Simulation summary

With LDA, we obtain for the (100) surface plane of AgBaBi (P4/nmm) (7.5 Å thick film) an electron affinity of 2.99 eV.
With PBEsol, we obtain for Pd3Se4 (C2/m) an elastic Debye temperature of 227.8 K.
With AM05, we obtain for L12 CrNi3 a magnetic moment of 0.54 μB per atom.
With HSE06, we obtain for SrPb2SnTe4 (P4/mmm) a lattice constant a of 4.613 Å, a lattice constant c of 13.09 Å, a density of 6.745 g/cm³, a mean distance to the nearest neighbour of 3.217 Å and a mean distance from Sr to its 6 nearest neighbours of 3.296 Å.
Calculations on the (101) surface plane of Ir2V (I41/amd) (7.4 Å thick film) with PBEsol yield a density of states within about 0.2 eV of the Fermi level of 0.951 states/eV per atom and a largest spin moment on one atom of 0.000 μB.
Calculations on AuIn6Sr2 (P-3) with PBEsol yield a density of states within about 0.4 eV of the Fermi level of 0.476 states/eV per atom.
Calculations on the (110) surface plane of NaCl-type ruthenium monohydride (9.8 Å thick film) with HISS yield a theoretical band gap of 0.00 eV.
With rVV10, we obtain for TaS2 (C2/m) a lattice constant a of 5.900 Å, a lattice constant b of 3.403 Å, a lattice constant c of 12.22 Å, a density of 6.731 g/cm³, a mean distance to the nearest neighbour of 2.498 Å and a mean distance from S to its 3 nearest neighbours of 2.498 Å. In the lab, TaS2 (hexagonal) shows a density of 6.86 g/cm³ (298 K).
Calculations on substitutional bromine on the tellurium site (site 4 of 6) in Cd6HgSeTe6 (R3m) (site fraction 1/18) with r²SCAN+D4 yield a substitution energy of 0.08 eV.
Calculations on the (10-10) surface plane of lanthanum indate (P63/mmc) (13.2 Å thick film) with HSE06 yield a theoretical smallest direct gap of 3.562 eV.
Calculations on Li2NbVSe4 (P-6m2) with SevenNet-0 (machine-learned potential) yield a bulk modulus of 50 GPa.
Calculations on substitutional nitrogen on the oxygen site (next to 1 Mg and 3 Sn) in Mg3O6Sn2Zn (Pm) (site fraction 1/24) with rVV10 yield a net spin moment of the cell of 0.985 μB and a largest spin moment on one atom of 0.303 μB.
Calculations on the (10-10) surface plane of kotulskite (palladium monotelluride) (P63/mmc) (3.6 Å thick film) with SOGGA yield a work function of 4.56 eV.
Calculations on the (10-11) surface of Fe3Ga2 (R-3m) (10.1 Å film) with HSE06 yield a magnetic moment of 1.63 μB per atom.
Calculations on the (11-20) surface plane of LaSSeY (R3m) (16.1 Å thick film) with PBEsol yield a surface energy of 1.10 J/m².
With r²SCAN+D3(BJ), we obtain for a nanosheet of STeW (R3m) (1-layer-thick film) (remark: doubtful) an ionization energy of 5.89 eV.
Calculations on the (11-20) surface of Cd2Zn2Se3Te (R3m) (8.4 Å film) with HISS+SOC yield an electron affinity of 3.75 eV.
Calculations on the (11-20) surface plane of Ni3Sn2Zr2 (R3m) (8.7 Å thick film) with r2SCAN yield a work function of 4.12 eV.
With r2SCAN, we obtain for a neutral gold-on-gallium antisite in Au3GaMg4 (P4/mmm) (32-atom supercell, referenced to the pure elements) (remark: doubtful) a formation energy of -1.17 eV.
Calculations on the (110) surface plane of TiV2 (I4/mmm) (6.4 Å thick film) with MEAM (force field) yield a surface energy of 2.77 J/m².
Calculations on substitutional nitrogen on the carbon site (site 2 of 7) in C7Hf5NbTi (Cm) (site fraction 1/21) with HSE06 yield a density of states within about 0.4 eV of the Fermi level of 0.151 states/eV per atom.
With LAK, we obtain for HfO8Zr3 (I-42m) an energy of mixing from HfO2 and ZrO2 in the P42/nmc structure of 0.743 meV/atom.
With HSE06, we obtain for the (10-11) surface plane of Co2CuSn4 (R-3m) (3.5 Å thick film) (remark: doubtful: it includes the strain energy of another functional's geometry) a surface energy of 0.97 J/m².
Calculations on substitutional cobalt on the gallium site in gallium(III) sulfide (I41md) (site fraction 1/16) with PBEsol yield a substitution energy of 2.21 eV.
With r2SCAN, we obtain for the (10-10) surface plane of CdPb2Se3 (P-3m1) (10.9 Å thick film) an ionization energy of 5.07 eV.
Calculations on GaPd2Y (Pnma) with r2SCAN yield a formation energy of -0.94 eV per atom.
Calculations on substitutional tantalum on the copper site in 2H-copper aluminum oxide (P63/mmc) (12.5% Ta-doped) with r²SCAN+rVV10 (remark: doubtful: differences from other cells or methods may come from unequal k-meshes, smearings or other settings) yield a largest spin moment on one atom of 0.570 μB.
With r2SCAN, we obtain for the (100) surface of Sr4PbSe5 (I4/m) (14.7 Å film) an ionization energy of 4.45 eV.
Calculations on Ca2SrTe3 (Immm) with LDA (remark: without LO-TO splitting) yield a highest zone-center phonon of 189 cm⁻¹.
With SG4, we obtain for a neutral aluminum-on-nickel antisite in Al9Ni2 (P21/c) (44-atom simulation cell) a density of states within about 0.4 eV of the Fermi level of 0.347 states/eV per atom.
Calculations on Ge2Pd3RuSi2 (Pm) with LDA (remark: doubtful: it includes the strain energy of another functional's geometry) yield a formation energy of -0.53 eV per atom.
With r2SCAN, we obtain for substitutional iridium on the platinum site in AlMnPtTi (F-43m) (site fraction 1/8) a largest spin moment on one atom of 4.066 μB.